GGA-PBE run on Li2ZnSi3 (Cm), neutral Li-on-Si antisite (next to 3 Li and 4 Si), 24-atom cell, from the pure elements finished: formation energy = 0.27 eV
RPBE run on Pd (Fm-3m), neutral N interstitial, 27-atom cell, from the pure elements (remark: doubtful: it includes the strain energy of another functional's geometry) finished: formation energy = 2.22 eV